First-principles data

Crystal & Symmetry & Method & Shear modulus [GPa] & Young's modulus [GPa] & Poisson ratio & Density [g/cm³] & Hydrostatic bulk modulus [GPa] & Universal anisotropy index \\
\hline
tetragonal La$_{2}$MgIr$_{4}$Ga$_{3}$ & No. 115 & r²SCAN & 37.7 & 103 & 0.37 & 11.1 & 131 & 0.28 \\
cubic Au$_{2}$HfAl & No. 225 & r²SCAN & 23.0 & 65.8 & 0.43 & 14 & 158 & 4.0 \\
L12 Ti$_{3}$Hg & - & r²SCAN & 41.2 & 110 & 0.34 & 7.94 & 115 & 5.3 \\
triclinic Ta$_{2}$VF$_{12}$ & No. 2 & r²SCAN+U+rVV10 & 16.2 & 39.3 & 0.22 & 5.30 & 22.4 & 0.73 \\
rhombohedral IrF$_{3}$ & No. 167 & r²SCAN & 29.7 & 77.6 & 0.31 & 8.56 & 67.0 & 3.6 \\
Mg2RuIrSn4 & Amm2 & r²SCAN & 42.7 & 112 & 0.32 & 8.32 & 101 & 0.72 \\
Ni8GaAs2 & Immm & r²SCAN & 68.4 & 183 & 0.34 & 8.94 & 190 & 0.61 \\
monoclinic La$_{2}$CoCu$_{2}$ & No. 12 & r²SCAN & 15.8 & 43.2 & 0.37 & 6.94 & 55.2 & 0.79 \\
hexagonal Mg$_{5}$Ni$_{9}$P$_{7}$ & No. 174 & r²SCAN & 62.1 & 163 & 0.31 & 5.36 & 144 & 0.11 \\
tetragonal Ca$_{2}$RhPdN & No. 123 & r²SCAN & 35.2 & 93.1 & 0.32 & 5.46 & 75.6 & 4.2 \\
hexagonal Ti$_{6}$IrSe$_{2}$ & No. 189 & r²SCAN & 72.3 & 187 & 0.29 & 7.28 & 148 & 0.08 \\
rhombohedral Sr$_{2}$O(CN$_{2}$) & No. 166 & r²SCAN & 17.7 & 49.3 & 0.39 & 3.79 & 73.4 & 4.7 \\